[DFT-LDA] ordered CsPbI0.75Cl2.25 [Pm, #6] (remark: doubtful: it includes the strain energy of another functional's geometry): mixing energy relative to CsPbI3 and CsPbCl3 in the Pnma structure = 18.57 meV atom⁻¹